Calculated properties

formula	symmetry	case	theory	remark	result
trigonal magnesium arsenide	-	-	r2SCAN	-	total magnetic moment per atom 0.00 μB/atom
LiCl3·2H2O	P2/m	-	HSE06	-	calculated minimum direct band gap 3.85 eV
Br2Te2Th	P-1	-	r2SCAN+D4	-	calculated Kane energy parameter of the lowest vertical band-to-band transition 0.21 eV
CN4Si2Ta2	P-3m1	-	r2SCAN+rVV10	-	heat of formation -1.08 eV atom⁻¹
AuCsSe2	C2/c	-	r2SCAN+rVV10	-	lowest optical phonon frequency at Γ 21 cm⁻¹; highest phonon frequency at Γ with the non-analytical term correction 265 cm⁻¹
Ar2Hg	P-3m1	-	r2SCAN+D4	or more	electron effective mass in the heaviest direction 50 m0; hole effective mass in the heaviest direction 50 m0
BeI4Na2	Pnma	-	r2SCAN+rVV10	-	ρ 3.86 g/cm³; E_hull (compound itself excluded from the hull) 15 meV per atom; crystal binding energy relative to isolated atoms 2.81 eV atom⁻¹
N4NaZr3	Pm-3m	-	a learned potential, Reuss's bound at 300 K, on a structure that the potential relaxed and DFT didn't	-	Reuss bulk modulus at 300 K from a machine-learning interatomic potential 228.9 GPa
Ca3N2	C2/m	-	r2SCAN	-	m*_DOS,e 0.32 m0; electron effective mass in the lightest direction 0.28 m0; electron effective mass in the heaviest direction 0.37 m0; energy of the next band above the CBM at the same k-point, relative to the CBM 0.84 eV; m*_DOS,h 2.31 m0; m_h* along the lightest direction 1.01 m0
AlNaSSe	Pna21	-	r2SCAN+rVV10	-	ρ 2.75 g/cm³; E_hull (compound itself excluded from the hull) 8 meV per atom; crystal binding energy relative to isolated atoms 3.97 eV atom⁻¹
Al2Cu2SSe3	C2	-	r2SCAN	-	electronic part of the relative permittivity (ε_el) 6.71; lowest optical phonon frequency at Γ 66 cm⁻¹; highest phonon frequency at Γ with the non-analytical term correction 447 cm⁻¹
RbKWO4	P3m1	-	r2SCAN	-	electronic part of the relative permittivity (ε_el) 2.52; lowest optical phonon frequency at Γ -82 cm⁻¹; highest phonon frequency at Γ with the non-analytical term correction 957 cm⁻¹
Cd2S4Si	I-4	-	r2SCAN	-	m*_DOS,e 0.27 m0; electron effective mass in the lightest direction 0.26 m0; electron effective mass in the heaviest direction 0.32 m0; energy of the next band above the CBM at the same k-point, relative to the CBM 0.86 eV; m*_DOS,h 2.96 m0; m_h* along the lightest direction 0.77 m0
B2BeIr2	I4/mmm	-	r2SCAN	-	heat of formation -0.16 eV atom⁻¹
GeSeTe3Zr	P21/m	temperature: 300, carriers: holes, doping: 18	r2SCAN	-	POP share of the total hole scattering rate at 300 K (pure crystal) 90 %; Fröhlich scattering rate for holes in the pristine material at 300 K 27.6 per ps; electronic dielectric constant supplied to AMSET 12.8
RbSCN (rubidium thiocyanate)	Cm	-	r2SCAN+rVV10	-	average volume per atom 23.0 Å^3/atom
CuPbS3Sc	Cmcm	-	an optimally tuned hybrid (PBE-based, with a spin-orbit correction)	-	calculated lowest direct band gap minus fundamental band gap from the optimally tuned hybrid 0.50 eV
F4Na3O2V	P1	no spin	r2SCAN+rVV10	-	ρ 3.13 g/cm³; crystal binding energy relative to isolated atoms 4.54 eV atom⁻¹
Na3S12Sc7	C2/m	temperature: 300, bands: hse06, carriers: holes, doping: 19	AMSET (r2SCAN's bands fitted to HSE06's, with spin-orbit coupling)	-	POP share of the total hole scattering rate at 300 K (pure crystal) 93 %; Fröhlich scattering rate for holes in the pristine material at 300 K 69.5 per ps; AMSET-predicted Seebeck coefficient α at n_h = 10¹⁹ cm⁻³ and T = 300 K 275 uV/K
rhombohedral cesium lead trifluoride	-	-	the Wannier-Mott model (on r2SCAN's masses and permittivity)	-	exciton binding energy E_b (Wannier–Mott model) 0.573 eV; exciton radius in the hydrogenic Wannier-Mott model 4.4 angstrom
K3NbS4	I-43m	-	r2SCAN	-	calculated band gap 2.52 eV
4H-tin(IV) sulfide	P63mc	-	r2SCAN+rVV10	-	m_e* 0.42 m0
L12 TiZn3	Pm-3m	-	r2SCAN	-	ρ 6.95 g/cm³; crystal binding energy relative to isolated atoms 2.49 eV atom⁻¹
CaHIO	P3m1	-	r2SCAN+rVV10	-	heat of formation -1.98 eV atom⁻¹